First-principles data

When SnReS4 in P-6m2 is calculated with PBE+D3(BJ), the ρ is 6.104 g/cm3, the avg. NN distance rNN is 2.494 angstrom, the lattice constant a is 3.415 angstrom, the unit cell dimension c is 11.66 angstrom and the average of the 6 shortest interatomic distances from the Sn site is 2.566 angstrom.

We ran DFT-r2SCAN on Sr2InNbO6 in P4/mmm and found that its ρ is 5.782 g/cm3, its avg. NN distance rNN is 2.148 angstrom, its lattice constant a is 4.082 angstrom, its unit cell dimension c is 8.254 angstrom and its average of the 6 shortest interatomic distances from the In site is 2.096 angstrom.

When LiBSe2 in P3m1 is calculated with DFT (LDA), the ρ is 4.242 g/cm3, the avg. NN distance rNN is 2.080 angstrom, the lattice constant a is 3.505 angstrom, the unit cell dimension c is 6.462 angstrom and the average distance from the Se site to its first coordination shell is 2.132 angstrom.

When Mg5ZnS6 in Cmmm is calculated with DFT-PBEsol, the ρ is 3.067 g/cm3, the avg. NN distance rNN is 2.558 angstrom, the lattice constant a is 5.156 angstrom, the cell length b is 15.45 angstrom, the unit cell dimension c is 5.155 angstrom and the average of the 6 shortest interatomic distances from the S site is 2.577 angstrom.

When NaTl-type lithium aluminide (biaxially strained by -1.5% in the (001) plane) is calculated with DFT-PBEsol, the ρ is 1.811 g/cm3, the avg. NN distance rNN is 2.724 angstrom, the min. Li–1NN distance is 2.724 angstrom, the largest Li–ligand distance in the first coordination shell is 2.724 angstrom and the out-of-plane strain normal to (001) is 1.548 %. Measurements on unstrained LiAl (δ, cubic, Fd-3m) find a density of 1.725 g/cm³.

We ran DFT-PBE on Os4CdB4Pb in Cmmm and found that its ρ is 14.39 g/cm3, its avg. NN distance rNN is 2.220 angstrom, its lattice constant a is 2.991 angstrom, its cell length b is 14.87 angstrom, its unit cell dimension c is 5.830 angstrom and its average of the 6 shortest interatomic distances from the Os site is 2.281 angstrom.

We ran PBE+D3(BJ) on Pb2Pd in I4/mmm and found that its ρ is 12.21 g/cm3, its avg. NN distance rNN is 2.964 angstrom, its lattice constant a is 3.405 angstrom, its unit cell dimension c is 12.22 angstrom and its average of the 4 shortest interatomic distances from the Pb site is 2.964 angstrom.

We ran DFT-r2SCAN on Nb2O5 (niobium(V) oxide) in Pbam and found that its ρ is 3.668 g/cm3, its avg. NN distance rNN is 1.847 angstrom, its lattice constant a is 5.489 angstrom, its cell length b is 12.37 angstrom, its unit cell dimension c is 3.546 angstrom and its shortest interatomic distance involving Nb is 1.793 angstrom. When Nb2O5 (phase not stated) is measured, the density is 4.47 g/cm³.

When Hf2Nb3C5 in R-3m is calculated with DFT-r2SCAN, the ρ is 9.891 g/cm3, the avg. NN distance rNN is 2.260 angstrom, the lattice constant a is 3.206 angstrom, the unit cell dimension c is 39.37 angstrom and the average of the 6 shortest interatomic distances from the Nb site is 2.255 angstrom.

When SnMoSe4 in P2/m is calculated with rev-vdW-DF2, the ρ is 6.253 g/cm3, the avg. NN distance rNN is 2.580 angstrom, the lattice constant a is 5.727 angstrom, the cell length b is 3.561 angstrom, the unit cell dimension c is 6.918 angstrom and the conventional unit-cell parameter β is 92.97 °.

We ran PBE+D3(BJ) on NbMoSe3Te in P3m1 and found that its ρ is 7.152 g/cm3, its avg. NN distance rNN is 2.592 angstrom, its lattice constant a is 3.389 angstrom, its unit cell dimension c is 12.92 angstrom and its average of the 6 shortest interatomic distances from the Nb site is 2.669 angstrom.

When TaTe2 (tantalum ditelluride) in P63/mmc is calculated with PBE+D3(BJ), the ρ is 9.546 g/cm3, the avg. NN distance rNN is 2.787 angstrom, the lattice constant a is 3.646 angstrom, the unit cell dimension c is 13.18 angstrom and the average of the 3 shortest interatomic distances from the Te site is 2.787 angstrom. In experiments on TaTe2 (C2/m), the density is 9.4 g/cm³.